Calculated properties

When an Ag–In defect pair (Ag$_{\mathrm{Zn}}$–In$_{\mathrm{Zn}}$) in zinc oxide ZnO (charge +1, spin 1/2, about C1 symmetry, nucleus: Zn with 4 O at 1.95 to 1.99 Å, 3.05 Å from the atom with the most spin) is calculated with DD-PBE0 on HSE06 geometries (remark: the isotropic part lacks core polarization), the ⁶⁷Zn isotropic hyperfine interaction A$_{iso}$ is -6.22 MHz and the b(⁶⁷Zn) (hyperfine convention A∥ = a + 2b) is 0.86 MHz.